Computed values

Q: What does binary-encounter-Bethe (BEB) theory on G0W0 levels//ωB97X-D3(BJ) give for gaseous SiMe3(CH2tBu) (name: trimethyl(neopentyl)silane) (remark: not checked against measurements)?
A: The total electron-impact ionization cross section at 100 eV is 27.0 Å², the total electron-impact ionization cross section at 200 eV is 21.0 Å², the total electron-impact ionization cross section at 500 eV is 12.1 Å² and the total electron-impact ionization cross section at 1000 eV is 7.26 Å².

Task: estimate the r2SCAN+rVV10 result for the removal of one surface atom as RuCl4(g) on initially bare RuAl(110), after adsorbing 16.0 Cl per nm² (1.00 nm² cell) (remark: not checked against measurements; a rebuilt layer, which a real surface needn't reach; an upper bound; r2SCAN+rVV10's magnetism here may be an artefact).
Answer: removal energy (at the easiest site found, with any ligands taken from the surface) 6.54 eV